Calculated properties

[rev-vdW-DF2] the reaction MoH(Cp)* → Mo(Cp)* + H* on Mo(110): Mo-H distance in the transition state (breaking bond) = 2.90 Å, magnitude of the transition state's imaginary frequency (rigid slab) = 621 cm-1, net Bader charge on the adsorbate in the transition state = -1.52 e, zero-point correction to the forward barrier = -0.04 eV